{"compound": "tetragonal Cd4ZnSeTe4", "space_group": "I-4m2", "method": "DFT (PBEsol)", "elastic constant C13 [GPa]": 38.35, "elastic constant C33 [GPa]": 57.27, "elastic constant C44 [GPa]": 21.35, "VRH Poisson's ratio": 0.343, "isotropic aggregate V_P [km s⁻¹]": 3.368, "aggregate shear-wave velocity V_S [km s⁻¹]": 1.646}
{"compound": "Sc2Te3", "space_group": "Fddd", "system": "(001) surface, 18.2 Å film", "method": "PET-OMAD-S (machine-learned potential)", "surface energy [J/m2]": 0.40}
{"compound": "(110)-oriented tetragonal LaCoPdP2 surface", "space_group": "P4/nmm", "system": "8.2 Å film", "method": "hybrid DFT (HSE06)", "D(E) averaged from about 0.2 eV below to about 0.2 eV above E_F [states/eV per atom]": 0.423}
{"compound": "(010)-oriented monoclinic TiAl5 surface", "space_group": "C2/m", "system": "12.8 Å film", "method": "EAM (force field)", "surface energy [J/m2]": 0.93}